Relaxed structures from a DFT study of an N vacancy near the interface of pseudomorphic Al0.5Ga0.5N on GaN(0001)

They can include metastable forms and reference structures, such as a clean host or a free molecule. Learned potentials proposed many of the starting structures, and made any amorphous part.

A periodic cell (Al40Ga120N159, charge -2, net moment 1 μB), relaxed in HSE06:
319
Lattice="12.7344 0 0 0 11.0283 0 0 0 25.6158" pbc="T T T"
N 0.014 1.841 0.713
N 3.194 1.834 0.671
N 6.383 1.833 0.731
N 9.562 1.834 0.676
N 1.602 4.593 0.669
N 4.791 4.594 0.714
N 7.976 4.594 0.685
N 11.162 4.594 0.712
N 0.012 7.348 0.665
N 3.192 7.351 0.717
N 6.38 7.35 0.683
N 9.567 7.352 0.721
N 1.604 10.108 0.719
N 4.784 10.103 0.678
N 7.974 10.108 0.723
N 11.153 10.107 0.672
Ga 1.608 0.922 1.337
Ga 4.78 0.913 1.329
Ga 7.978 0.919 1.348
Ga 11.152 0.915 1.327
Ga 0.019 3.678 1.341
Ga 3.193 3.672 1.322
Ga 6.384 3.678 1.341
Ga 9.563 3.671 1.33
Ga 1.597 6.427 1.328
Ga 4.79 6.433 1.337
Ga 7.968 6.43 1.334
Ga 11.162 6.434 1.338
Ga 0.007 9.184 1.325
Ga 3.198 9.189 1.342
Ga 6.374 9.186 1.334
Ga 9.569 9.192 1.344
N 1.599 0.92 3.293
N 4.778 0.917 3.29
N 7.968 0.919 3.301
N 11.147 0.918 3.287
N 0.008 3.677 3.295
N 3.187 3.675 3.284
N 6.375 3.677 3.297
N 9.556 3.675 3.289
N 1.595 6.432 3.287
N 4.782 6.435 3.294
N 7.963 6.433 3.292
N 11.15 6.434 3.294
N 0.003 9.188 3.285
N 3.191 9.191 3.297
N 6.371 9.19 3.292
N 9.558 9.191 3.298
Ga 0.004 1.838 3.927
Ga 3.189 1.839 3.929
Ga 6.371 1.838 3.928
Ga 9.558 1.839 3.933
Ga 1.599 4.596 3.93
Ga 4.779 4.595 3.926
Ga 7.965 4.595 3.931
Ga 11.147 4.595 3.928
Ga 0.006 7.353 3.931
Ga 3.187 7.351 3.927
Ga 6.372 7.353 3.932
Ga 9.555 7.352 3.929
Ga 1.595 10.109 3.926
Ga 4.78 10.11 3.933
Ga 7.963 10.108 3.932
Ga 11.149 10.11 3.931
N 3.182 1.84 5.886
N 6.364 1.84 5.887
N 9.548 1.84 5.889
N 12.731 1.84 5.885
N 1.589 4.598 5.886
N 4.772 4.597 5.885
N 7.956 4.598 5.888
N 11.139 4.597 5.886
N 3.181 7.355 5.885
N 6.365 7.355 5.889
N 9.547 7.354 5.887
N 12.732 7.355 5.887
N 1.589 10.111 5.884
N 4.774 10.112 5.889
N 7.956 10.111 5.89
N 11.14 10.112 5.887
Ga 1.589 0.921 6.523
Ga 4.773 0.922 6.526
Ga 7.955 0.921 6.528
Ga 11.139 0.921 6.524
Ga 3.181 3.679 6.524
Ga 6.363 3.678 6.525
Ga 9.546 3.679 6.525
Ga 12.731 3.678 6.523
Ga 1.589 6.436 6.524
Ga 4.772 6.435 6.524
Ga 7.955 6.435 6.527
Ga 11.138 6.436 6.523
Ga 3.18 9.193 6.525
Ga 6.364 9.192 6.528
Ga 9.547 9.192 6.527
Ga 12.732 9.194 6.524
N 1.584 0.922 8.481
N 4.768 0.923 8.483
N 7.948 0.922 8.488
N 11.132 0.923 8.48
N 3.174 3.68 8.48
N 6.357 3.679 8.485
N 9.538 3.68 8.482
N 12.723 3.679 8.482
N 1.583 6.44 8.48
N 4.767 6.437 8.482
N 7.948 6.437 8.484
N 11.131 6.439 8.482
N 3.176 9.196 8.484
N 6.358 9.193 8.486
N 9.541 9.194 8.487
N 12.726 9.198 8.48
Ga 3.175 1.843 9.118
Ga 6.355 1.842 9.127
Ga 9.541 1.842 9.119
Ga 12.724 1.838 9.116
Ga 1.583 4.601 9.114
Ga 4.764 4.599 9.121
Ga 7.947 4.599 9.122
Ga 11.128 4.6 9.115
Ga 3.176 7.357 9.119
Ga 6.357 7.356 9.123
Ga 9.538 7.356 9.122
Ga 12.724 7.36 9.113
Ga 1.583 10.114 9.122
Ga 4.767 10.115 9.124
Ga 7.947 10.112 9.125
Ga 11.133 10.114 9.119
N 3.17 1.845 11.072
N 6.347 1.844 11.088
N 9.535 1.844 11.076
N 12.716 1.836 11.073
N 1.573 4.606 11.069
N 4.754 4.599 11.078
N 7.937 4.601 11.08
N 11.114 4.602 11.071
N 3.172 7.361 11.076
N 6.349 7.357 11.081
N 9.527 7.357 11.083
N 12.715 7.367 11.067
N 1.576 10.116 11.082
N 4.763 10.118 11.082
N 7.938 10.112 11.087
N 11.127 10.117 11.077
Ga 1.581 0.929 11.714
Ga 4.754 0.927 11.731
Ga 7.942 0.925 11.714
Ga 11.124 0.924 11.72
Ga 3.162 3.682 11.716
Ga 6.342 3.685 11.722
Ga 9.525 3.681 11.72
Ga 12.709 3.679 11.686
Ga 1.573 6.45 11.701
Ga 4.758 6.433 11.72
Ga 7.936 6.437 11.726
Ga 11.127 6.442 11.704
Ga 3.17 9.198 11.715
Ga 6.346 9.191 11.729
Ga 9.536 9.197 11.712
Ga 12.717 9.2 11.721
N 12.72 3.692 13.626
N 4.721 0.914 13.698
N 7.97 0.94 13.669
N 11.092 0.91 13.688
N 1.61 0.952 13.669
N 3.115 3.672 13.672
N 6.359 3.702 13.676
N 9.488 3.664 13.685
N 4.781 6.443 13.675
N 7.903 6.422 13.693
N 1.539 6.45 13.654
N 11.152 6.462 13.658
N 3.197 9.218 13.67
N 6.315 9.171 13.699
N 9.563 9.215 13.667
N 12.688 9.193 13.688
Al 1.539 4.62 14.209
Ga 6.349 1.847 14.293
Al 9.528 1.844 14.271
Al 3.161 1.87 14.296
Ga 12.722 1.85 14.279
Ga 4.723 4.587 14.332
Al 7.923 4.598 14.274
Ga 11.117 4.604 14.273
Al 6.334 7.345 14.288
Ga 3.168 7.359 14.287
Ga 9.53 7.359 14.284
Al 12.712 7.369 14.261
Ga 1.582 10.13 14.295
Al 4.754 10.119 14.278
Ga 7.94 10.113 14.289
Al 11.123 10.119 14.271
N 1.411 4.657 16.042
N 9.502 1.823 16.168
N 0.019 1.866 16.238
N 3.141 1.86 16.186
N 6.387 1.852 16.244
N 7.89 4.579 16.162
N 11.115 4.625 16.228
N 6.297 7.315 16.186
N 3.196 7.371 16.244
N 9.552 7.376 16.241
N 12.665 7.374 16.154
N 4.73 10.095 16.17
N 7.968 10.121 16.247
N 11.092 10.105 16.166
N 4.731 4.578 16.286
N 1.615 10.152 16.259
Ga 4.748 0.931 16.809
Al 7.951 0.92 16.81
Ga 11.126 0.928 16.806
Al 1.613 0.965 16.828
Al 6.333 3.676 16.826
Ga 9.504 3.678 16.809
Al 12.696 3.703 16.769
Ga 1.544 6.446 16.771
Ga 7.925 6.422 16.814
Al 11.126 6.449 16.793
Al 3.18 9.194 16.811
Ga 6.336 9.171 16.816
Al 9.543 9.198 16.804
Ga 12.715 9.211 16.808
Al 4.74 6.386 16.851
Ga 2.955 3.746 16.978
N 8.018 0.913 18.703
N 1.707 1.006 18.728
N 6.499 3.666 18.697
N 12.707 3.702 18.669
N 4.788 6.342 18.743
N 1.539 6.448 18.737
N 11.173 6.468 18.69
N 3.228 9.193 18.705
N 9.595 9.21 18.699
N 4.799 0.852 18.764
N 11.133 0.905 18.767
N 9.53 3.654 18.77
N 7.935 6.404 18.774
N 6.339 9.125 18.775
N 12.718 9.202 18.77
Al 1.575 4.588 19.158
Ga 6.405 1.836 19.336
Al 9.561 1.832 19.33
Ga 0.04 1.859 19.32
Al 7.976 4.584 19.344
Ga 11.139 4.611 19.327
Ga 3.205 7.316 19.327
Al 6.338 7.284 19.34
Ga 9.556 7.359 19.331
Al 12.727 7.369 19.321
Ga 1.634 10.145 19.332
Al 4.786 10.076 19.335
Ga 7.967 10.093 19.333
Al 11.146 10.115 19.332
Al 3.344 1.913 19.388
Ga 4.748 4.311 19.422
N 1.613 4.545 21.111
N 9.538 1.814 21.227
N 7.961 4.57 21.242
N 6.354 7.327 21.236
N 12.716 7.325 21.216
N 4.76 10.077 21.232
N 11.123 10.085 21.226
N 3.172 1.79 21.273
N 6.427 1.848 21.31
N 0.051 1.85 21.286
N 11.2 4.614 21.291
N 3.232 7.361 21.295
N 9.597 7.367 21.297
N 1.638 10.12 21.295
N 8.006 10.119 21.298
N 4.878 4.625 21.413
Al 0.049 3.678 21.819
Ga 3.227 3.667 21.838
Ga 1.608 6.398 21.815
Al 1.614 0.913 21.862
Ga 4.798 0.9 21.874
Al 7.987 0.914 21.864
Ga 11.155 0.913 21.854
Al 6.416 3.673 21.898
Ga 9.573 3.666 21.863
Al 4.807 6.433 21.875
Ga 7.965 6.421 21.866
Al 11.165 6.434 21.856
Ga 0.009 9.177 21.852
Al 3.203 9.183 21.858
Ga 6.376 9.174 21.861
Al 9.572 9.189 21.861
N 0.065 3.698 23.727
N 1.639 0.933 23.759
N 4.765 0.892 23.832
N 8.018 0.932 23.761
N 11.129 0.897 23.816
N 3.164 3.654 23.815
N 6.44 3.682 23.79
N 9.544 3.652 23.823
N 1.573 6.399 23.79
N 7.943 6.41 23.828
N 4.827 6.466 23.776
N 11.194 6.451 23.752
N 3.232 9.208 23.756
N 6.352 9.168 23.824
N 9.604 9.207 23.757
N 12.717 9.165 23.814
Ga 0.024 1.844 24.374
Al 3.196 1.834 24.383
Ga 6.396 1.831 24.397
Al 9.568 1.832 24.394
Al 1.611 4.588 24.385
Ga 4.801 4.596 24.367
Al 7.983 4.59 24.404
Ga 11.177 4.594 24.372
Al 0.016 7.342 24.378
Al 6.381 7.35 24.401
Ga 3.199 7.35 24.377
Ga 9.574 7.352 24.385
Ga 1.611 10.109 24.382
Al 4.787 10.1 24.396
Ga 7.982 10.107 24.387
Al 11.157 10.104 24.389

A periodic cell (Al80Ga240N319, charge +3), relaxed in HSE06:
639
Lattice="12.7344 11.0283 0 -12.7344 11.0283 0 0 0 25.6158" pbc="T T T"
N 0.001 1.839 0.735
N -4.777 4.594 0.681
N -1.589 4.597 0.732
N 1.593 4.592 0.685
N 4.774 4.595 0.73
N -0.002 7.35 0.687
N -6.369 7.352 0.681
N -3.181 7.353 0.726
N 3.185 7.353 0.736
N 6.364 7.35 0.687
N -11.141 10.112 0.731
N -7.962 10.11 0.687
N -4.775 10.111 0.728
N -1.594 10.108 0.682
N 1.593 10.11 0.728
N 4.772 10.107 0.683
N 7.96 10.11 0.727
N 11.14 10.109 0.684
N -9.553 12.869 0.685
N -6.367 12.868 0.736
N -3.187 12.866 0.683
N 0.001 12.868 0.725
N 3.181 12.865 0.68
N 6.369 12.868 0.725
N 9.549 12.866 0.684
N -4.78 15.623 0.687
N -1.592 15.625 0.726
N 1.589 15.623 0.68
N 4.777 15.625 0.724
N -3.184 18.381 0.727
N -0.003 18.381 0.681
N 3.185 18.383 0.725
Ga -3.191 3.673 1.344
Ga -4.782 6.43 1.34
Ga 1.585 6.431 1.349
Ga -6.372 9.186 1.344
Ga -0.006 9.19 1.344
Ga 6.361 9.19 1.343
Ga -7.965 11.943 1.35
Ga -1.596 11.945 1.34
Ga 4.769 11.946 1.339
Ga 11.134 11.943 1.347
Ga -3.187 14.701 1.343
Ga 3.178 14.702 1.337
Ga -4.78 17.46 1.346
Ga 1.586 17.458 1.339
Ga -0.007 20.214 1.344
Ga 0.004 3.68 1.362
Ga 3.178 3.673 1.355
Ga -1.589 6.437 1.36
Ga 4.781 6.437 1.363
Ga -9.546 9.191 1.359
Ga -3.178 9.193 1.355
Ga 3.188 9.197 1.359
Ga 9.554 9.193 1.355
Ga -11.138 11.949 1.362
Ga -4.768 11.949 1.36
Ga 1.596 11.952 1.353
Ga 7.962 11.951 1.354
Ga -6.361 14.708 1.363
Ga 0.005 14.708 1.352
Ga 6.371 14.708 1.352
Ga -1.587 17.464 1.353
Ga 4.78 17.464 1.352
N -3.185 3.675 3.299
N 0.003 3.678 3.311
N 3.181 3.675 3.306
N -4.778 6.433 3.296
N -1.59 6.434 3.309
N 1.589 6.431 3.303
N 4.776 6.433 3.311
N -9.55 9.192 3.308
N -6.37 9.19 3.299
N -3.183 9.192 3.305
N -0.003 9.189 3.299
N 3.185 9.191 3.309
N 6.364 9.189 3.299
N 9.552 9.192 3.306
N -11.14 11.95 3.311
N -7.963 11.948 3.303
N -4.775 11.949 3.309
N -1.595 11.946 3.296
N 1.593 11.948 3.304
N 4.773 11.946 3.296
N 7.96 11.948 3.305
N 11.141 11.947 3.301
N -6.368 14.706 3.311
N -3.187 14.704 3.299
N 0.001 14.706 3.303
N 3.181 14.704 3.294
N 6.369 14.706 3.303
N -4.778 17.46 3.301
N -1.591 17.463 3.304
N 1.589 17.461 3.295
N 4.776 17.463 3.303
N -0.002 20.218 3.299
Ga -0.002 1.837 3.941
Ga -4.776 4.596 3.937
Ga -1.595 4.595 3.939
Ga 1.591 4.596 3.947
Ga 4.774 4.595 3.945
Ga -6.368 7.352 3.937
Ga -3.187 7.352 3.936
Ga -0.001 7.354 3.942
Ga 3.182 7.353 3.941
Ga 6.368 7.354 3.942
Ga -11.145 10.108 3.938
Ga -7.959 10.109 3.942
Ga -4.777 10.108 3.936
Ga -1.592 10.111 3.938
Ga 1.59 10.111 3.936
Ga 4.776 10.112 3.939
Ga 7.957 10.11 3.935
Ga 11.142 10.109 3.94
Ga -9.551 12.867 3.947
Ga -6.369 12.866 3.941
Ga -3.182 12.867 3.939
Ga -0.001 12.867 3.933
Ga 3.184 12.868 3.936
Ga 6.365 12.866 3.933
Ga 9.55 12.867 3.939
Ga -4.774 15.624 3.942
Ga -1.592 15.623 3.934
Ga 1.592 15.624 3.935
Ga 4.773 15.623 3.932
Ga -3.184 18.381 3.936
Ga 0.001 18.38 3.937
Ga 3.182 18.378 3.934
N 0 1.839 5.899
N -4.776 4.596 5.893
N -1.592 4.595 5.896
N 1.592 4.595 5.904
N 4.773 4.595 5.903
N -6.368 7.353 5.893
N -3.185 7.352 5.893
N 0 7.352 5.898
N 3.182 7.351 5.899
N 6.365 7.352 5.898
N -11.144 10.11 5.896
N -7.96 10.111 5.898
N -4.777 10.109 5.894
N -1.593 10.11 5.894
N 1.59 10.109 5.893
N 4.775 10.11 5.894
N 7.958 10.109 5.893
N 11.142 10.11 5.895
N -9.552 12.868 5.904
N -6.37 12.867 5.899
N -3.184 12.867 5.895
N -0.002 12.866 5.891
N 3.183 12.867 5.892
N 6.366 12.866 5.891
N 9.55 12.867 5.895
N -4.777 15.623 5.898
N -1.593 15.624 5.891
N 1.591 15.624 5.891
N 4.774 15.623 5.89
N -3.185 18.381 5.893
N -0.001 18.381 5.894
N 3.182 18.38 5.892
Ga -3.186 3.676 6.525
Ga -0.002 3.676 6.531
Ga 3.183 3.676 6.535
Ga -4.777 6.433 6.524
Ga -1.595 6.434 6.525
Ga 1.59 6.434 6.531
Ga 4.774 6.434 6.531
Ga -9.552 9.188 6.525
Ga -6.367 9.189 6.525
Ga -3.185 9.19 6.525
Ga -0.001 9.192 6.525
Ga 3.182 9.193 6.525
Ga 6.366 9.192 6.525
Ga 9.549 9.19 6.525
Ga -11.144 11.946 6.531
Ga -7.96 11.947 6.531
Ga -4.775 11.946 6.525
Ga -1.591 11.948 6.524
Ga 1.591 11.949 6.523
Ga 4.774 11.949 6.524
Ga 7.956 11.948 6.524
Ga 11.14 11.947 6.526
Ga -6.368 14.705 6.531
Ga -3.183 14.705 6.525
Ga -0.001 14.704 6.523
Ga 3.183 14.705 6.522
Ga 6.365 14.704 6.523
Ga -4.775 17.463 6.526
Ga -1.593 17.461 6.524
Ga 1.591 17.461 6.524
Ga 4.774 17.46 6.523
Ga -0.002 20.217 6.525
N -3.185 3.676 8.484
N 0 3.677 8.496
N 3.182 3.676 8.502
N -4.777 6.433 8.483
N -1.594 6.434 8.487
N 1.59 6.432 8.494
N 4.774 6.432 8.497
N -9.552 9.188 8.487
N -6.368 9.19 8.484
N -3.185 9.19 8.486
N -0.001 9.191 8.484
N 3.182 9.192 8.487
N 6.366 9.192 8.484
N 9.549 9.19 8.486
N -11.142 11.947 8.496
N -7.962 11.948 8.494
N -4.776 11.947 8.487
N -1.593 11.948 8.483
N 1.59 11.948 8.484
N 4.774 11.948 8.482
N 7.957 11.947 8.485
N 11.141 11.947 8.485
N -6.37 14.705 8.497
N -3.184 14.704 8.484
N -0.001 14.704 8.483
N 3.182 14.704 8.48
N 6.365 14.704 8.483
N -4.776 17.462 8.485
N -1.593 17.461 8.485
N 1.591 17.461 8.482
N 4.774 17.461 8.484
N -0.002 20.218 8.484
Ga -0.006 1.835 9.114
Ga -4.778 4.595 9.11
Ga -1.599 4.596 9.113
Ga 1.59 4.596 9.121
Ga 4.774 4.595 9.123
Ga -6.368 7.35 9.11
Ga -3.188 7.352 9.113
Ga -0.005 7.356 9.11
Ga 3.181 7.357 9.113
Ga 6.371 7.357 9.11
Ga -11.145 10.103 9.113
Ga -7.959 10.104 9.11
Ga -4.777 10.107 9.113
Ga -1.593 10.111 9.111
Ga 1.589 10.112 9.113
Ga 4.776 10.113 9.111
Ga 7.957 10.11 9.114
Ga 11.142 10.109 9.111
Ga -9.551 12.866 9.121
Ga -6.366 12.863 9.113
Ga -3.182 12.867 9.111
Ga -0.002 12.867 9.113
Ga 3.183 12.868 9.11
Ga 6.364 12.867 9.113
Ga 9.548 12.867 9.111
Ga -4.771 15.626 9.11
Ga -1.592 15.623 9.113
Ga 1.592 15.623 9.11
Ga 4.772 15.622 9.112
Ga -3.184 18.381 9.114
Ga 0 18.379 9.111
Ga 3.181 18.376 9.113
N -0.007 1.835 11.081
N -4.777 4.596 11.071
N -1.6 4.596 11.079
N 1.594 4.596 11.101
N 4.77 4.593 11.107
N -6.367 7.351 11.071
N -3.189 7.351 11.078
N -0.004 7.357 11.073
N 3.179 7.356 11.08
N 6.372 7.357 11.073
N -11.147 10.103 11.079
N -7.958 10.105 11.073
N -4.78 10.106 11.078
N -1.593 10.112 11.072
N 1.587 10.11 11.078
N 4.777 10.112 11.072
N 7.956 10.109 11.078
N 11.143 10.109 11.073
N -9.55 12.869 11.101
N -6.368 12.862 11.081
N -3.182 12.868 11.072
N -0.004 12.865 11.076
N 3.184 12.868 11.07
N 6.363 12.865 11.076
N 9.551 12.868 11.073
N -4.77 15.627 11.073
N -1.594 15.622 11.076
N 1.593 15.624 11.07
N 4.771 15.621 11.075
N -3.186 18.379 11.078
N 0.001 18.38 11.072
N 3.18 18.377 11.077
Ga -3.194 3.674 11.706
Ga -0.015 3.672 11.689
Ga 3.179 3.674 11.711
Ga -4.78 6.43 11.707
Ga -1.596 6.437 11.696
Ga 1.584 6.448 11.698
Ga 4.779 6.451 11.685
Ga -9.551 9.184 11.697
Ga -6.368 9.182 11.707
Ga -3.182 9.191 11.696
Ga -0.006 9.196 11.706
Ga 3.184 9.201 11.695
Ga 6.365 9.196 11.707
Ga 9.55 9.191 11.697
Ga -11.154 11.937 11.689
Ga -7.951 11.934 11.698
Ga -4.767 11.944 11.695
Ga -1.593 11.948 11.707
Ga 4.771 11.95 11.708
Ga 7.956 11.95 11.697
Ga 11.132 11.942 11.707
Ga 1.593 11.952 11.696
Ga -6.351 14.7 11.685
Ga -3.18 14.702 11.707
Ga 0.003 14.705 11.696
Ga 3.18 14.703 11.707
Ga 6.365 14.705 11.696
Ga -4.775 17.463 11.707
Ga -1.59 17.461 11.696
Ga 1.588 17.457 11.707
Ga 4.775 17.459 11.697
Ga -0.007 20.211 11.707
N -3.22 3.657 13.681
N 0.011 3.689 13.655
N -4.806 6.414 13.68
N 1.555 6.435 13.679
N -1.565 6.452 13.659
N 4.809 6.472 13.655
N -9.522 9.204 13.659
N -6.394 9.166 13.681
N -3.153 9.208 13.657
N -0.033 9.181 13.681
N 3.213 9.213 13.658
N 6.337 9.18 13.681
N 9.579 9.208 13.657
N -7.977 11.915 13.679
N -1.622 11.932 13.679
N 4.743 11.932 13.68
N 11.109 11.928 13.683
N -11.126 11.951 13.655
N -4.743 11.963 13.658
N 1.622 11.968 13.655
N 7.987 11.967 13.656
N -6.318 14.716 13.655
N -3.209 14.686 13.681
N 0.032 14.722 13.655
N 3.152 14.687 13.679
N 6.394 14.721 13.655
N -4.806 17.445 13.684
N 1.56 17.442 13.68
N -1.563 17.477 13.656
N 4.804 17.477 13.656
N -0.035 20.196 13.682
N 3.153 3.659 13.779
Al 1.532 4.629 14.202
Ga 4.842 4.635 14.2
Al -9.552 12.798 14.202
Ga -0.011 1.832 14.262
Al -4.785 4.593 14.253
Ga -1.612 4.601 14.264
Al -6.369 7.343 14.253
Ga -3.189 7.355 14.267
Al -0.016 7.369 14.251
Ga 3.182 7.371 14.261
Al 6.379 7.369 14.253
Ga -11.148 10.089 14.264
Al -7.955 10.087 14.251
Ga -4.771 10.106 14.266
Al -1.597 10.115 14.253
Ga 1.591 10.12 14.266
Al 4.774 10.117 14.255
Ga 7.963 10.117 14.266
Al 11.137 10.105 14.254
Ga -6.354 12.857 14.261
Al -3.18 12.865 14.254
Ga 0.003 12.87 14.267
Al 3.181 12.869 14.255
Ga 6.366 12.87 14.268
Al 9.543 12.865 14.253
Al -4.756 15.627 14.253
Ga -1.582 15.624 14.266
Al 1.592 15.621 14.255
Ga 4.774 15.622 14.268
Ga -3.177 18.384 14.267
Al -0.002 18.372 14.254
Ga 3.185 18.372 14.268
N 1.536 4.594 16.148
N -9.58 12.819 16.148
N 0.03 1.856 16.235
Ga 3.18 3.675 16.227
N -4.812 4.575 16.154
N -1.568 4.613 16.233
N 4.817 4.62 16.232
N -6.4 7.327 16.154
N -0.038 7.341 16.157
N 6.335 7.337 16.158
N -3.158 7.369 16.233
N 3.21 7.37 16.235
N -11.116 10.121 16.234
N -7.99 10.083 16.157
N -4.747 10.126 16.231
N -1.628 10.095 16.153
N 1.62 10.129 16.231
N 4.741 10.093 16.156
N 7.989 10.128 16.23
N 11.108 10.091 16.157
N -3.218 12.848 16.155
N 3.15 12.849 16.155
N 9.519 12.846 16.155
N -6.341 12.882 16.235
N 0.028 12.884 16.23
N 6.395 12.883 16.23
N -4.806 15.606 16.157
N -1.561 15.639 16.229
N 1.56 15.605 16.155
N 4.802 15.639 16.23
N -3.156 18.397 16.233
N -0.034 18.357 16.155
N 3.211 18.394 16.233
Ga -3.208 3.667 16.783
Al -0.018 3.671 16.775
Ga -4.786 6.423 16.793
Al -1.596 6.441 16.785
Ga 1.574 6.461 16.773
Al 4.782 6.461 16.772
Al -9.547 9.181 16.786
Ga -6.364 9.169 16.786
Al -3.177 9.194 16.789
Ga -0.014 9.206 16.786
Al 3.187 9.209 16.79
Ga 6.359 9.202 16.787
Al 9.552 9.194 16.79
Al -11.157 11.934 16.775
Ga -7.945 11.919 16.773
Al -4.76 11.944 16.79
Ga -1.597 11.946 16.794
Ga 11.122 11.936 16.794
Al 1.597 11.958 16.791
Ga 4.764 11.95 16.796
Al 7.959 11.953 16.79
Al -6.342 14.699 16.772
Ga -3.178 14.696 16.787
Al 0.009 14.707 16.791
Ga 3.174 14.7 16.796
Al 6.365 14.706 16.791
Ga -4.778 17.462 16.79
Al -1.587 17.46 16.79
Ga 1.582 17.45 16.795
Al 4.779 17.458 16.791
Ga -0.019 20.201 16.784
N -3.238 3.648 18.75
N 0.009 3.687 18.68
N -1.555 6.454 18.691
N 1.543 6.462 18.747
N 4.811 6.485 18.681
N -9.516 9.211 18.691
N -3.145 9.211 18.688
N 3.217 9.212 18.69
N 9.579 9.21 18.689
N -11.129 11.949 18.68
N -7.959 11.89 18.747
N -4.742 11.967 18.69
N 1.627 11.973 18.688
N 7.991 11.971 18.687
N -6.306 14.711 18.681
N 0.039 14.724 18.687
N 6.394 14.723 18.688
N -1.564 17.475 18.688
N 4.811 17.48 18.689
N -4.801 6.406 18.757
N -6.374 9.148 18.75
N -0.037 9.206 18.75
N 6.337 9.198 18.751
N -1.624 11.936 18.756
N 4.74 11.934 18.757
N 11.112 11.93 18.759
N -3.195 14.678 18.751
N 3.151 14.689 18.758
N -4.814 17.441 18.76
N 1.558 17.443 18.758
N -0.053 20.183 18.75
Al -4.801 4.588 19.329
Ga -1.677 4.609 19.332
Al -6.366 7.328 19.329
Ga -3.19 7.364 19.332
Al -0.052 7.427 19.327
Al 6.402 7.418 19.329
Ga -11.174 10.027 19.332
Al -7.923 10.025 19.327
Ga -4.756 10.107 19.332
Al -1.605 10.125 19.329
Ga 1.6 10.135 19.332
Al 4.768 10.124 19.33
Ga 7.972 10.13 19.331
Al 11.125 10.101 19.33
Al -3.179 12.86 19.33
Ga 0.011 12.875 19.33
Al 3.177 12.87 19.329
Ga 6.37 12.874 19.33
Al 9.535 12.857 19.331
Al -4.703 15.625 19.329
Ga -1.565 15.625 19.331
Al 1.589 15.618 19.329
Ga 4.779 15.624 19.331
Ga -3.166 18.39 19.332
Al -0.013 18.358 19.329
Ga 3.192 18.364 19.332
Ga -0.015 1.829 19.352
Ga 3.186 7.393 19.353
Ga -6.334 12.85 19.353
Al 1.164 4.839 19.47
Ga 5.172 4.826 19.459
Al -9.555 12.373 19.47
N -4.81 4.574 21.22
N 1.55 4.577 21.221
N -6.402 7.331 21.22
N -0.033 7.33 21.214
N 6.327 7.33 21.214
N -7.995 10.093 21.213
N -1.628 10.09 21.22
N 4.74 10.09 21.221
N 11.106 10.088 21.22
N -9.587 12.84 21.221
N -3.22 12.847 21.221
N 3.148 12.847 21.221
N 9.515 12.846 21.221
N -4.816 15.601 21.214
N 1.556 15.605 21.221
N -0.037 18.361 21.22
N 0.027 1.854 21.297
N -1.557 4.612 21.283
N 4.809 4.615 21.288
N -3.152 7.369 21.289
N 3.212 7.373 21.297
N -11.112 10.131 21.283
N -4.745 10.126 21.29
N 1.621 10.128 21.29
N 7.988 10.127 21.29
N -6.336 12.882 21.297
N 0.029 12.885 21.29
N 6.397 12.884 21.29
N -1.563 15.641 21.29
N 4.805 15.642 21.29
N -3.157 18.397 21.29
N 3.214 18.4 21.289
Ga -3.208 3.665 21.874
Al -0.027 3.657 21.902
Ga 3.169 3.668 21.86
Ga -4.787 6.424 21.869
Al -1.593 6.441 21.872
Ga 1.582 6.473 21.907
Al 4.779 6.477 21.901
Al -9.545 9.184 21.871
Ga -6.367 9.173 21.872
Al -3.176 9.193 21.869
Ga -0.013 9.201 21.872
Al 3.189 9.214 21.874
Ga 6.357 9.199 21.872
Al 9.552 9.192 21.869
Al -11.173 11.934 21.902
Ga -7.93 11.919 21.907
Al -4.754 11.942 21.875
Ga -1.597 11.945 21.868
Ga 4.763 11.949 21.866
Ga 11.114 11.931 21.875
Al 1.597 11.957 21.867
Al 7.958 11.952 21.869
Al -6.329 14.687 21.901
Ga -3.182 14.695 21.872
Al 0.008 14.708 21.867
Ga 3.173 14.7 21.866
Al 6.368 14.707 21.867
Ga -4.781 17.46 21.872
Al -1.587 17.463 21.869
Ga 1.581 17.452 21.867
Al 4.78 17.461 21.867
Ga -0.022 20.203 21.873
N -3.215 3.657 23.822
N 0.036 3.696 23.769
N 3.149 3.657 23.794
N -4.809 6.414 23.82
N 1.558 6.414 23.832
N -1.555 6.453 23.758
N 4.809 6.453 23.77
N -9.516 9.214 23.758
N -6.403 9.173 23.82
N -3.149 9.211 23.758
N -0.034 9.169 23.821
N 3.218 9.209 23.761
N 6.332 9.169 23.82
N 9.585 9.211 23.758
N -7.993 11.929 23.832
N -1.627 11.928 23.82
N 4.741 11.927 23.82
N 11.109 11.928 23.823
N -11.108 11.969 23.769
N -4.742 11.968 23.761
N 1.626 11.967 23.758
N 7.995 11.968 23.758
N -6.334 14.724 23.77
N -3.221 14.686 23.821
N 0.034 14.726 23.758
N 3.149 14.685 23.819
N 6.403 14.725 23.758
N -4.812 17.441 23.82
N 1.557 17.444 23.819
N -1.558 17.483 23.758
N 4.81 17.483 23.757
N -0.033 20.201 23.821
Ga -0.003 1.837 24.414
Al -4.783 4.594 24.404
Ga -1.594 4.603 24.407
Al 1.586 4.593 24.415
Ga 4.782 4.599 24.41
Al -6.372 7.348 24.404
Ga -3.181 7.357 24.397
Al -0.012 7.355 24.415
Ga 3.19 7.366 24.416
Al 6.369 7.354 24.413
Ga -11.137 10.104 24.407
Al -7.964 10.099 24.414
Ga -4.769 10.11 24.4
Al -1.598 10.109 24.405
Ga 1.596 10.118 24.399
Al 4.772 10.111 24.406
Ga 7.965 10.114 24.397
Al 11.136 10.105 24.408
Al -9.556 12.863 24.415
Ga -6.353 12.866 24.416
Al -3.185 12.865 24.407
Ga 0.006 12.871 24.395
Al 3.179 12.866 24.401
Ga 6.371 12.871 24.395
Al 9.543 12.864 24.408
Al -4.773 15.625 24.413
Ga -1.584 15.628 24.396
Al 1.588 15.621 24.401
Ga 4.78 15.626 24.393
Ga -3.176 18.385 24.398
Al -0.004 18.376 24.404
Ga 3.189 18.38 24.395
